{"compound": "hydroxyl-terminated α-Al2O3(0001) at a bridging OH coverage of 15.3 nm⁻²", "system": "Sb atom (in C4H10O2Sb; bonded to 2 O, and to O of the surface) of the adsorbed product of the step O-H* + Sb(OEt)3 → O-Sb(OEt)2* + EtOH, coverage 0.73 per nm²", "method": "r2SCAN ΔSCF on r2SCAN+rVV10 geometries", "remark": "not checked against measurements; the product may have lower forms", "initial-state part of the Sb 3d5/2 shift (relative to Sb bonded to 3 O in gaseous Sb(OEt)3) [eV]": -0.70}